Calculated properties

1. 4H-SiC [P63mc], Mn on Si's site, 4H polytype, charge -1, spin 2, on the quasi-cubic site of Si, about Cs symmetry, nucleus: Si with 4 C at 1.87 to 1.91 Å, 3.1 Å from the atom with the most spin, mean of 3 alike: DD-PBE0 on HSE06 geometries (remark: the isotropic part lacks core polarization) Fermi-contact hyperfine coupling a for silicon-29 -9.08 MHz, axial component b of the ²⁹Si hyperfine tensor (A∥ = a + 2b) -0.68 MHz
2. diamond cubic Si [Fd-3m], Tc on Si's site, charge 0, spin 1/2, about D2d symmetry, nucleus: Si with 3 Si at 2.36 Å and 1 Tc at 2.37 Å, 2.37 Å from the atom with the most spin, mean of 4 alike: DD-PBE0 on HSE06 geometries (remark: the isotropic part lacks core polarization) Fermi-contact hyperfine coupling a for silicon-29 30.9 MHz, axial component b of the ²⁹Si hyperfine tensor (A∥ = a + 2b) 1.29 MHz
3. beta-Si₃N₄ [P6₃/m, #176], interstitial Fe atom (Feᵢ), charge +2, spin 2, about Ci symmetry, nucleus: Si with 4 N at 1.72 to 1.78 Å, 3.47 Å from the atom with the most spin, mean of 2 alike, the highest in isotropic coupling's size of 3 such: PBEsol on HSE06 geometries (remark: the isotropic part lacks core polarization) Fermi-contact hyperfine coupling a for silicon-29 0.61 MHz, axial component b of the ²⁹Si hyperfine tensor (A∥ = a + 2b) -0.31 MHz
4. quartz (SiO₂) [P3₂21, #154], vacancy-Li pair (Va_{Si}–Liᵢ), charge -2, spin 1/2, about C1 symmetry, nucleus: Si with 4 O at 1.60 to 1.64 Å, 1.6 Å from the atom with the most spin: PBEsol on HSE06 geometries (remark: HSE06, which gave the structure, may spread the hole too far; the isotropic part lacks core polarization) Fermi-contact hyperfine coupling a for silicon-29 25.8 MHz, axial component b of the ²⁹Si hyperfine tensor (A∥ = a + 2b) 1.50 MHz
5. zinc-blende SiGe, vacancy-H pair (Va_{Si}–Hᵢ), an ordered alloy, charge -2, spin 1/2, about Cs symmetry, nucleus: Si with 4 Ge at 2.41 to 2.47 Å, 2.47 Å from the atom with the most spin, mean of 2 alike: PBEsol on HSE06 geometries (remark: the isotropic part lacks core polarization) Fermi-contact hyperfine coupling a for silicon-29 -38.5 MHz, axial component b of the ²⁹Si hyperfine tensor (A∥ = a + 2b) -5.83 MHz